Computed values

[DFT (PBEsol)] simple cubic Sn: bulk modulus = 55 GPa; vs lab value: Sn (tetragonal, I41/amd): bulk modulus = 58 GPa (298 K)